Simulation summary

| Formula | System | Functional | Remark | Infrared intensity (per cell, field normal to the surface) [km/mol] |
|---|---|---|---|---|
| α-cristobalite SiO2(101) with 4.9 single silanols per nm² | band of the bend of CH bonded to two C (the 4th highest in wavenumber of 7 such; 2 modes per cell) at the reacting site after the step O-H* + SiPh(OMe)3 → O-SiPh(OMe)2* + MeOH, 1.6 nm² cell | rev-vdW-DF2 | not checked against measurements; the product may have lower forms | 0.2 |